Formula  Symmetry  Method  V/N [A^3/atom]
orthorhombic rubidium potassium magnesium chloride (RbK₂MgCl₅)  Immm, No. 71  r2SCAN+rVV10  28.3
rhombohedral rubidium neptunium zirconium oxide (Rb₂Np₃ZrO₁₂)  R3̄m, No. 166  r²SCAN  18.1
orthorhombic Zr-Co-Zn compound Zr₂CoZn  Amm2, No. 38  r²SCAN  17.7
monoclinic Sr-La-Pt compound SrLa₃Pt  P2₁/m, No. 11  r²SCAN  37.8